Calculated properties

Within r2SCAN with HSE06 band edges, La_Ba in Ba4AgAuO6 [No. 63] (site 8g at 0.15 0.93 0.25) is found to have a number of singly occupied orbitals in the +1 charge state of 0.00, a number of singly occupied orbitals in the 0 charge state of 1 and a number of singly occupied orbitals in the -1 charge state of 0.00. V_Zn in ZnIn2Se2S2 [No. 1] was studied in DD-RSH-CAM (remark: further charges may be stable), where its ε(−/2−) − E_v equals 1.51 eV and its E_c − ε(−/2−) equals 1.11 eV. Within r2SCAN meta-GGA, the (100) surface of CaBiO2F [P21/m] (ending in F over CaBi, from the bulk band edges) is found to have a conduction band minimum below the vacuum level of 2.98 eV. H_i in Ag2MgGeS4 [No. 82] was studied in HSE06 hybrid DFT, where its ε(+/−) − E_v equals 1.93 eV and its E_c − ε(+/−) equals 0.49 eV. The (100) surface of cubic BaZrO3 [Pm-3m] (ending in BaO over ZrO2, from the bulk band edges) was studied in r2SCAN meta-GGA, where its ionisation energy equals 3.98 eV. Within r2SCAN meta-GGA, La6In2CO(111) surface [No. 225] (O-terminated, with La3In beneath and, on the other side, La3In-terminated, with C beneath) is found to have an average surface energy of the two slab faces of 0.91 J m⁻² and a mean tensile surface stress averaged over in-plane directions of 0.4 N/m. Within r2SCAN+rVV10, Sm(NH2SO3)3·2H2O(010) surface [No. 2] (terminated by 3 H, with NH2O beneath) (remark: 4f levels left out) is found to have a cleavage energy per unit area of 32.2 meV Å⁻², an occupied surface-state energy referenced to the valence band top of 0.19 eV, a depth of empty surface states below the conduction band minimum of 0.12 eV and a directionally averaged tensile surface stress of 0.1 N/m. Au vacancy in AuAsO4 [C2/c] was studied in r2SCAN with HSE06 band edges, where its number of singly occupied orbitals in the +1 charge state equals 0.00, its number of singly occupied orbitals in the -1 charge state equals 0.00, its number of singly occupied orbitals in the -2 charge state equals 1 and its number of singly occupied orbitals in the -3 charge state equals 0.00. YCo12B6(11-20) surface [No. 166] (YCo2B2-terminated, with 3 Co beneath) was studied in r2SCAN meta-GGA, where its electron work function equals 4.09 eV. Within r2SCAN meta-GGA, Zr2Nb2C3(100) surface [No. 12] (Zr-terminated, with Nb beneath) is found to have an electron work function of 4.49 eV. Within r2SCAN with HSE06 band edges, Li_Zn in Zn3WN4 [No. 31] (site 2a at 0 0.17 0, in equilibrium with the phases into which the crystal would decompose) is found to have a defect formation energy ΔH_D,q (q = 0, E_F = E_V) of 2.98 eV and a defect formation energy ΔH_D,q (q = -1, E_F = E_V) of 3.10 eV. A dilute Cu impurity in Hf5C4N [No. 71] was studied in r2SCAN meta-GGA (remark: it replaces C), where its enthalpy of solution at saturation equals 2.20 eV and its solute relaxation volume equals 8.5 Å³ per solute atom. Within HSE06 hybrid DFT, Ge_Mg in Ag2MgGeO4 [No. 82] (remark: further charges may be stable) is found to have an ε(2+/+) − E_v of 1.79 eV, an E_c − ε(2+/+) of 0.19 eV, an ε(+/0) − E_v of 1.93 eV and an E_c − ε(+/0) of 0.05 eV. Within r2SCAN meta-GGA, Gd2Cu2In(201) surface [No. 127] (Cu-terminated, with Gd beneath) is found to have a directionally averaged tensile surface stress of 0.9 N/m. Within r2SCAN meta-GGA, BaSe2O5(011) surface [No. 14] (terminated by half a layer of O, with Se, O, O, Se, half a layer of O and O beneath) is found to have an occupied surface-state energy referenced to the valence band top of 0.41 eV, a depth of empty surface states below the conduction band minimum of 0.12 eV and a directionally averaged tensile surface stress of 0.1 N/m. Within r2SCAN with HSE06 band edges, Pm_In in InSbO4 [No. 14] is found to have a number of unpaired electrons outside 4f shells in charge state +1 of 1 and a number of unpaired electrons outside 4f shells in charge state 0 of 0.00. The (101) surface of Ba3CrO5 [I4/mcm] (ending in half a plane of O over O and Ba) was studied in r2SCAN+U, where its calculated band gap energy at the crystal face equals 1.38 eV. Within r2SCAN meta-GGA, the (10-11) surface of Sc2ZrO [P63/mmc] (ending in half a plane of O over Zr) is found to have a change in distance of the outermost O atoms from the slab midplane on relaxation of -0.35 Å. Within HSE06 hybrid DFT, SrCa3Sn2(011) surface [No. 26] (Sr-terminated, with CaSn beneath, from the bulk band edges) is found to have a conduction band minimum below the vacuum level of 2.15 eV. Within r2SCAN meta-GGA, a randomly mixed alloy of Bi2O1.875S1.125 [No. 14] (remark: The cell didn't keep the structure that is given, since its atoms moved up to 2.2 Å from their sites, so its values are those of a distorted form) is found to have a formation energy per atom of -0.89 eV/atom. Cr_Ga in BaGa2Si2O8 [No. 15] (site 8f at 0.13 0.43 0.89) was studied in r2SCAN with HSE06 band edges, where its number of singly occupied orbitals in the +3 charge state equals 0.00, its number of singly occupied orbitals in the +2 charge state equals 1, its number of singly occupied orbitals in the +1 charge state equals 2, its number of singly occupied orbitals in the 0 charge state equals 3, its number of singly occupied orbitals in the -1 charge state equals 4 and its number of singly occupied orbitals in the -2 charge state equals 3. Within r2SCAN with HSE06 band edges, Te_As in TaRuAs [No. 216] (in the growth that favours it most) is found to have a defect formation energy at mid-gap of 0.62 eV. Within r2SCAN with HSE06 band edges, Zr on Sc's site in Sc2SeS2 [Immm] is found to have a 0–0 transition energy for hole capture starting from charge state 0 of 1.88 eV, a Franck-Condon shift d_FC for capture of a hole by a center of charge 0 of 0.23 eV, an average phonon energy ⟨ħω⟩ for hole trapping at a defect of charge 0 of 35 meV, a lower limit of the Huang-Rhys parameter for hole capture at q = 0 of 6.4, a classical nonradiative hole-trapping barrier (defect charge 0 before capture) of 3.01 eV and an emission maximum assuming radiative hole capture by a center of charge 0 of 1.65 eV. N_Se in LaCuSe2 [No. 14] (site 4e at 0.09 0.72 0.5, in the growth that favours it most) was studied in r2SCAN with HSE06 band edges, where its defect formation energy ΔH_D,q (q = +1, E_F = E_V) equals 4.17 eV, its defect formation energy ΔH_D,q (q = 0, E_F = E_V) equals 3.66 eV and its defect formation energy ΔH_D,q (q = -1, E_F = E_V) equals 3.68 eV.